Computed values

AM05 predicts that As_O (4-fold site) in orthorhombic YLaO3 (Pnma, no. 62) (substituted fraction x = 1/24) has a net spin magnetic moment per cell of 1 μ_B and a largest atomic spin magnetic moment of 0.534 μ_B. DFT-PBEsol predicts that NiAsO4 (I4_1md, no. 109) has a ΔHf of -1.08 eV/atom. B3PW91 gives Au substituting for Nb in fergusonite LuNbO4 (C2/c) (1 in 4) a theoretical largest Eg near the Fermi energy of 3.403 eV and a theoretical occupied-unoccupied gap of 3.403 eV. MACE-MPA-0 (machine-learned potential) predicts that neutral Mg_Pt (next to 4 Mg and 8 Pt) in Pt2Mg (I4_1/amd, no. 141) (Mg-rich limit, 24-atom supercell) has a defect formation enthalpy ΔHf of -1.73 eV. DFT-HSE06 gives Ir2Sc3Mg(110) (P4/mmm, no. 123) (4.4 Å thick layer) (remark: doubtful: it includes the strain energy of another functional's geometry) a surface energy of 1.42 J/m2. MN12-SX gives Au_Al in B8 AlP (substituted fraction x = 1/18) a D(E) averaged from about 0.4 eV below to about 0.4 eV above EF of 0.156 states/eV per atom. PET-OMAD-S (machine-learned potential) gives Sc2Hf3ZrAl6 (Imm2) a Voigt–Reuss–Hill shear modulus of 53.59 GPa, a Young's modulus (Voigt–Reuss–Hill average) of 135.3 GPa, a maximum zone-centre vibrational frequency of the computational cell of 321.1 1/cm, an alloy formation enthalpy from the Imma parent compounds ScZr2Al3 and ScHf2Al3 of 0.896 meV atom⁻¹, a Poisson's ratio (Voigt–Reuss–Hill average) of 0.262 and a vL (polycrystal) of 5.041 km s⁻¹. HSE06+D3(BJ) gives a 2D sheet of Pt2TiTa2Se10 (Cm, no. 8) (number of layers: 1) (remark: doubtful: it includes the strain energy of another functional's geometry) a ΔHf of -0.58 eV/atom. DFT-PBEsol gives ordered Ga0.2Al0.8P0.8As0.2(100) (Imm2, no. 44) (7.8 Å thick layer) a theoretical min. direct gap of 1.248 eV. PET-OMat-S (machine-learned potential) predicts that Ag_Cd (site 1 of 2) in ordered Mg0.5Cd0.25Zn0.25O (Pm, no. 6) (substituted fraction x = 1/4) has a substitution energy of 2.62 eV. PBEsol+D3(BJ) predicts that a neutral Ga vacancy in InGaAl2N4 (I-42m) (32-atom cell) has a net spin magnetic moment per cell of 3 μ_B and a largest atomic spin magnetic moment of 0.237 μ_B. DFT-HSE06 gives Ni3RhSi2 (Pmc2_1, no. 26) a theoretical energy band gap of 0.00 eV. DFT-PBEsol predicts that MnV2Ti(010) (Immm, no. 71) (12.4 Å thick layer) has a surface energy of 2.75 J/m2. DFT-PBEsol gives CuCoRhIr (P3m1, no. 156) a length of lattice vector a of 2.644 Å and a c of 8.366 Å. DFT-r2SCAN gives the (11-20) surface of HfMoN2 (P-6m2) (7.3 Å film) a surface energy of 2.37 J/m2. MS0 gives a film with its surfaces parallel to the (100) planes of CuAsSe2 (roughly 8 angstroms thick, using the ordered phase's crystallographic axes) a theoretical energy band gap of 0.45 eV. DFT-PBEsol predicts that InY3O (P6_3/mmc, no. 194) has a bulk modulus B of 75 GPa. SevenNet-0+D3(BJ) (machine-learned potential) predicts that neutral F_i in HfLi2Br6 (P-31m, no. 162) (27-atom cell, μi = μi(pure element)) (remark: doubtful) has a defect formation enthalpy ΔHf of -2.00 eV. rSCAN predicts that Pb_Hg in Hg3Ta (Pm-3m, no. 221) (16.7% Pb substitution) has a D(E) averaged from about 0.4 eV below to about 0.4 eV above EF of 0.459 states/eV per atom. DFT-r2SCAN predicts that Al2Cu3Pt2 (R3m, no. 160) has a length of lattice vector a of 2.764 Å, a c of 43.36 Å, a ρ of 11.02 g/cm3, a mean nearest-neighbour distance of 2.581 Å and a closest atom–atom distance of 2.546 Å. vdW-DF2 gives Y6C2PS3(010) (C2/m, no. 12) (5.6 Å thick layer) (remark: doubtful: it includes the strain energy of another functional's geometry) a surface energy of 1.83 J/m2. r2SCAN+D3(BJ) predicts that a neutral Sn interstitial in ZrTaSn2S8 (P2/m) (24-atom cell) has a D(E) averaged from about 0.4 eV below to about 0.4 eV above EF of 0.261 states/eV per atom. DFT-PBEsol gives Zn7AlSc2Ca2 (P2_1, no. 4) (dopant pair: middle) (remark: doubtful: the average over energy may be far from the value at the Fermi level itself, and can even change the other way) a D(E) averaged from about 0.4 eV below to about 0.4 eV above EF of 0.574 states/eV per atom. WC gives neutral Mg_Zr in Cu4ZrMg (F-43m, no. 216) (24-atom cell, μi = μi(pure element)) (remark: doubtful: it includes the strain energy of another functional's geometry) a defect formation enthalpy ΔHf of 0.02 eV. DSH predicts that Zr_Sc in AlScLu2O6 (C2/m, no. 12) (substituted fraction x = 1/4) has a theoretical largest Eg near the Fermi energy of 4.473 eV, a theoretical occupied-unoccupied gap of 1.939 eV, a net spin magnetic moment per cell of 1 μ_B and a largest atomic spin magnetic moment of 0.345 μ_B. rVV10 predicts that a 2D sheet of ordered SnMoS2.5Se1.5 (Cm, no. 8) (number of layers: 1) has a ΔHf of -0.33 eV/atom. DFT-r2SCAN gives Cu_Mo in β-Mn-type Al2Mo3C (substituted fraction x = 1/12) a substitution energy of 0.87 eV. r2SCAN+D3(BJ) gives a 2D sheet of La2GeI2 (P-3m1, no. 164) (number of layers: 1) an average electron effective mass of 0.31 mₑ. r2SCAN+D3(BJ) gives Sn5CdO6 (P1, no. 1) a length of lattice vector a of 5.384 Å, a b-axis length of 5.819 Å and a c of 7.632 Å. r2SCAN+rVV10 predicts that Au3Ca3PSb2 (P-62m, no. 189) (remark: doubtful: it includes the strain energy of another functional's geometry) has a ΔHf of -0.81 eV/atom. DFT-HSE06 gives the (001) surface of SrPd4Si2 (P42/mnm) (3.8 Å film) an electron work function of 3.63 eV. SG4 gives Zn8Ag2AuCu3 (Pm, no. 6) a theoretical energy band gap of 0.00 eV.